First-principles data

With HSE, we obtain for Ta on W's site in free-standing monolayer WS2 (2H) under 2% biaxial compression (remark: depends on the cell's size; a lower bound, as the guest's own compounds aren't counted; not checked against measurements) an E_form of the neutral defect, W-rich, Ta reference: bcc bulk of -0.28 eV and an E_form of the neutral defect, S-rich, Ta reference: bcc bulk of -2.98 eV. Calculations on Mo substituting for N in free-standing single-layer h-BN with rev-vdW-DF2 (remark: depends on the cell's size; not checked against measurements) yield a formation energy when neutral (from bcc Mo and N2 gas) of 10.28 eV. With r²SCAN+rVV10, we obtain for Ni_Mo–H_ad complex in free-standing monolayer 2H-MoS2 (remark: not checked against measurements) a formation energy when neutral (from fcc Ni, H2 gas and bcc Mo) of 4.02 eV.